## cubic BN (space group F-43m), O_N-Vac_B, charge 0, spin 1, about C3v symmetry, nucleus: B with 4 N at 1.56 Å, 2.89 Å from the atom with the most spin, mean of 3 alike
DD-PBE0 on HSE06 geometries results
¹¹B Fermi contact term A_iso: -1.02 MHz
b(¹¹B) (A∥ = a + 2b): 0.38 MHz
nuclear quadrupole coupling constant of ¹¹B: -0.04 MHz
Voronoi spin population of the atom: -0.002 electrons